First-principles data

| Crystal | Space group | Theory | Real part ε1 of the complex permittivity for 633 nm light | Imaginary part of the dielectric function at 633 nm |
|---|---|---|---|---|
| SnSc6Ge2Te3 | C2/m | DFT-r2SCAN | 5.1 | 14 |
| Sn2CdCe | P4/mmm | DFT-r2SCAN | -9.9 | 21 |
| LaCaSb4 | Cmmm | r2SCAN+rVV10 | -3.2 | 8.6 |
| AlPd6W | P4/mmm | DFT-r2SCAN | 7.6 | 38 |